Within PBE, InGa2AlO6 (R3, rhombohedral) is found to have a CBM effective mass of 0.24 m₀.

Within LDA, SnGeSi2O8 (P1, triclinic) (-0.5% equibiaxial strain in (001)) is found to have a CBM effective mass of 0.55 m₀.

Al5BN6 (P3m1, trigonal) was studied in r2SCAN, where its CBM effective mass equals 0.36 m₀.

Within PBE, γ-Si3N4 (Fd-3m) is found to have a CBM effective mass of 0.39 m₀. Measurements on Si3N4 (amorphous) find an electron mass of 0.5 m_e (film, approximate value).